{"compound": "Pb2CdSSe2", "space_group": "I4mm", "system": "(110) facet, film thickness 11.9 Å", "method": "mBEEF", "electron affinity [eV]": 3.89}
{"compound": "In4Ga2Te3Se3", "space_group": "P3m1", "system": "neutral missing Se atom (site 1 of 3), 36-atom supercell, referenced to the pure elements", "method": "r²SCAN-L", "remark": "doubtful: it includes the strain energy of another functional's geometry", "formation energy [eV]": 2.56}
{"compound": "ilmenite nickel titanate", "space_group": "R-3", "system": "Mg substitutional on Ti, 1-in-8 replacement", "method": "DFT (r2SCAN)", "total spin magnetic moment of the cell [μ_B]": 14, "max. atomic spin moment m_s [μ_B]": 1.632}
{"compound": "Ti4Nb4Mo4CoCu3", "space_group": "P-43m", "method": "MACE-MPA-0 (machine-learned potential)", "formation energy from the elements [eV atom⁻¹]": -0.06}
{"compound": "Zn3Cd3B2P2O14", "space_group": "P1", "method": "SevenNet-l3i5 (machine-learned potential)", "enthalpy of mixing ΔH_mix from the Cm end members Zn3BPO7 and Cd3BPO7 [meV/atom]": -1.446}
{"compound": "CaGe2As2", "space_group": "R-3m", "method": "DFT (LDA)", "remark": "doubtful: it includes the strain energy of another functional's geometry", "formation energy from the elements [eV atom⁻¹]": -0.46}
{"compound": "Co2FeSi", "space_group": "Fm-3m", "system": "Al substituting for Co, 1 in 16", "method": "HSEsol", "electronic density of states near the Fermi level (within about 0.4 eV) [states/eV per atom]": 0.112, "near-E_F spin polarization [%]": 87.19, "total spin magnetic moment of the cell [μ_B]": 48, "max. atomic spin moment m_s [μ_B]": 3.340}
{"compound": "Sn12GaGe17C6", "space_group": "Cm", "method": "r²SCAN-L", "electronic density of states near the Fermi level (within about 0.4 eV) [states/eV per atom]": 0.097}
{"compound": "KTaO3", "space_group": "C2/c", "system": "Ba substituting for K, 1 in 8", "method": "SCAN+rVV10", "remark": "doubtful: it includes the strain energy of another functional's geometry", "ΔE_sub [eV]": -1.25}
{"compound": "CaMnF6", "space_group": "C2/m", "system": "(010) facet, film thickness 11.4 Å", "method": "PBEsol+DMFT", "largest long-lived d-shell local moment in the paramagnetic state [μ_B]": 2.940, "largest equal-time local magnetic moment of any d shell [μ_B]": 3.098}
{"compound": "Ca2PdCuAl4", "space_group": "Amm2", "system": "(010) facet, film thickness 4.2 Å", "method": "HISS", "workfunction [eV]": 3.10}
{"compound": "ZrPd12Bi3", "space_group": "P4/mmm", "system": "neutral missing Bi atom (site 2 of 2), 32-atom host supercell", "method": "r²SCAN-L", "electronic density of states near the Fermi level (within about 0.4 eV) [states/eV per atom]": 0.493}